Simulation summary

HISS predicts that O interstitial in amorphous InGaZnO$_4$ (cooling rate 270 K/ps) (at a site where it rests at charge 0 as a peroxide ion, with O bonded to Ga at 2.05 Å, and O bonded to Zn at 1.98 Å, In at 2.28 Å, In at 2.29 Å) (remark: a learned potential made the glass; not checked against measurements, and a related check on crystals missed; a single hole may be bound too weakly; one site in one model; includes a lasting rearrangement of the glass; a lower form of another sort isn't counted) has an E$_c$ − ε(1-/2-) of 1.86 eV and an ε(1-/2-) − E$_v$ of 1.56 eV. HISS gives interstitial H in amorphous In2O3 (in cells of 150 atoms) (average over sites) (remark: a learned potential made the glass; not checked against measurements; some of its traps are shallow in r2SCAN, and may ionise in a larger cell) an E$_c$ − ε(1+/1-) of -1.02 eV and a +1/-1 defect level depth below the conduction band edge (positive = below E$_C$), after any hop to a lower-energy site in each charge state of -1.06 eV. HISS gives a-In-Ga-Zn-O (In:Ga:Zn = 2:3:1) containing an O_i defect (where the defect of charge 0 is a peroxide species, first O coordinated to Ga at 1.97 Å and In at 2.33 and 2.57 Å, second to In at 2.28 and 2.43 Å) (remark: a learned potential made the glass; not checked against measurements, and a related check on crystals missed; a single hole may be bound too weakly; one site in one model) an E$_c$ − ε(0/1-) of 1.52 eV, an E$_c$ − ε(1-/2-) of 1.77 eV, an ε(0/1-) − E$_v$ of 2.26 eV and an ε(1-/2-) − E$_v$ of 2.02 eV. HISS predicts that amorphous SnO$_2$ containing an H_i defect (mean across samples) (remark: a learned potential made the glass; not checked against measurements; some of its traps are shallow in r2SCAN, and may ionise in a larger cell) has an E$_c$ − E(+1/-1), lowest-energy site for each charge state of -0.37 eV. HSE06 (relaxed in HSE06) predicts that interstitial H in amorphous In-Ga-Zn oxide (In:Ga:Zn = 1:1:2) (162-atom sample no. 1) (remark: a learned potential made the glass; not checked against measurements; the RPA puts such levels lower in energy) has an E$_c$ − E(+1/-1), lowest-energy site for each charge state of -0.47 eV. r2SCAN meta-GGA predicts that a-In-Ga-Zn-O (In:Ga:Zn = 3:1:2) containing an O_i defect (where, in charge state 0, a peroxide bond joins an O lying 1.93 Å from Zn and 2.44 Å from In to an O lying 2.27, 2.31 and 2.32 Å from three In atoms) (remark: a learned potential made the glass; not checked against measurements, and a related check on crystals missed; the RPA puts such levels lower in energy; one site in one model; includes a lasting rearrangement of the glass) has an E$_c$ − ε(0/2-) of 0.89 eV.